{"compound": "Ag8 In2 Sn1(001) surface", "space_group": "C2/m, No. 12", "system": "12.7 Å thick", "method": "DFT (r2SCAN)", "work function [eV]": 4.23}
{"compound": "Cu2 S4 Si1 Zn1", "space_group": "Pmn2_1, No. 31", "system": "substitutional C on the Si site, 1 of 4 replaced", "method": "DFT (LDA)", "remark": "doubtful: it includes the strain energy of another functional's geometry", "substitution energy [eV]": 3.87}
{"compound": "Nb5 Ru3", "space_group": "P4/mmm, No. 123", "system": "neutral Nb vacancy defect (site 3 of 3), calculated in a cell of 32 atoms", "method": "DFT (r2SCAN)", "mean outward shift of the defect site's first shell of neighbours [Å]": -0.034, "largest shift of a host atom [Å]": 0.146}
{"compound": "Ag1 Au1 In1(110) surface", "space_group": "I4mm, No. 107", "system": "6.7 Å thick", "method": "hybrid DFT (HSE06)", "remark": "doubtful", "density of states within about 0.2 eV of the Fermi level [states/eV per atom]": 0.334}
{"compound": "RuCu8Al3", "space_group": "P3m1", "system": "neutral Cu vacancy (site 6 of 8), 36-atom cell", "method": "DFT (r2SCAN)", "mean outward shift of the defect site's first shell of neighbours [Å]": -0.056, "largest shift of a host atom [Å]": 0.269}
{"compound": "Si3 U1", "space_group": "Pm-3m, No. 221", "system": "substitutional Y on the U site, 1 of 8 replaced", "method": "DFT (r2SCAN)", "density of states within about 0.4 eV of the Fermi level [states/eV per atom]": 0.701}
{"compound": "V3WMo4", "space_group": "P4/mmm", "method": "HSE03", "density of states within about 0.4 eV of the Fermi level [states/eV per atom]": 0.527}
{"compound": "Si6 Ta5 V5", "space_group": "Amm2, No. 38", "system": "neutral N in an interstitial position, 32-atom cell, chemical potentials of the pure elements", "method": "hybrid DFT (HSE06)", "remark": "doubtful: it includes the strain energy of another functional's geometry", "formation energy [eV]": -3.27}
{"compound": "Ti3Si2", "space_group": "P4/mbm", "method": "SOGGA", "volume [Å³ per atom]": 14.7}
{"compound": "Nb1 O4 Ru1", "space_group": "I4_1md, No. 109", "method": "SevenNet-l3i5 (machine-learned potential)", "shear modulus (Hill average) [GPa]": 74.36, "Young's modulus (Hill average) [GPa]": 201.0, "elastic constant C11 [GPa]": 457.5, "elastic constant C12 [GPa]": 69.29, "elastic constant C13 [GPa]": 170.2, "elastic constant C33 [GPa]": 302.4}
{"compound": "Ag1 Cu2 Mg3(110) surface", "space_group": "P4/mmm, No. 123", "system": "8.8 Å thick", "method": "TASK", "work function [eV]": 3.55}
{"compound": "Ba1 In6 Pt4(001) surface", "space_group": "I-42m, No. 121", "system": "10.0 Å thick", "method": "r2SCAN+D3(BJ)-ATM", "work function [eV]": 4.10}
{"compound": "Ca4 S3", "space_group": "R-3m, No. 166", "method": "DFT-PBEsol", "bulk modulus [GPa]": 46}
{"compound": "Mg3Zn3S4Se2", "space_group": "Cm", "system": "Al substituting for Zn (site 1 of 3), 11.1% Al", "method": "r2SCAN+rVV10", "remark": "doubtful", "net spin moment of the cell [μB]": 0.500, "largest spin moment on one atom [μB]": 0.044}
{"compound": "C1 Ta1 W1", "space_group": "P-3m1, No. 164", "system": "neutral C vacancy defect (next to 6 Ta), calculated in a cell of 48 atoms", "method": "HSE12s", "density of states within about 0.4 eV of the Fermi level [states/eV per atom]": 0.347}
{"compound": "Pt1 Rh2(101) surface", "space_group": "I4/mmm, No. 139", "system": "10.5 Å thick", "method": "PBEsol+SOC", "work function [eV]": 4.92}
{"compound": "Cu2 Hf1 Sc3", "space_group": "P4/mmm, No. 123", "method": "r2SCAN+SOC", "density of states within about 0.2 eV of the Fermi level [states/eV per atom]": 0.823}
{"compound": "ordered In0.2Ga0.2Al0.6Sb(11-20) surface", "space_group": "R3m, No. 160", "system": "4.4 Å thick", "method": "HISS", "remark": "doubtful: it includes the strain energy of another functional's geometry", "surface energy [J/m²]": 0.50}
{"compound": "B1 Mg1 Pd1 Rh2", "space_group": "P4/mmm, No. 123", "system": "neutral B vacancy defect, 30-atom cell, chemical potentials of the pure elements", "method": "MACE-MPA-0 (machine-learned potential)", "formation energy [eV]": 1.15}
{"compound": "Ga2 Hf1 Nb2", "space_group": "P4/mbm, No. 127", "method": "DFT (r2SCAN)", "lattice constant a [Å]": 7.065, "lattice constant c [Å]": 3.487, "density [g/cm³]": 9.610, "mean distance to the nearest neighbour [Å]": 2.617, "shortest distance between two atoms [Å]": 2.483}
{"compound": "Au1 Cl1 Fr1 I2(100) surface", "space_group": "I4/mmm, No. 139", "system": "8.1 Å thick", "method": "hybrid DFT (HSE06)", "ionization energy [eV]": 6.49}
{"compound": "Cu1 Pd2 Sc1(100) surface", "space_group": "I4/mmm, No. 139", "system": "6.0 Å thick", "method": "hybrid DFT (HSE06)", "work function [eV]": 3.94}
{"compound": "CoAl3", "space_group": "P63/mmc", "system": "(0001) surface, 7.5 Å film", "method": "DFT (r2SCAN)", "surface energy [J/m²]": 1.72}
{"compound": "Pt3 Se5 Te5 V2", "space_group": "P1, No. 1", "method": "r2SCAN+D3(BJ)", "lattice constant a [Å]": 3.802, "lattice constant b [Å]": 6.923, "lattice constant c [Å]": 13.76}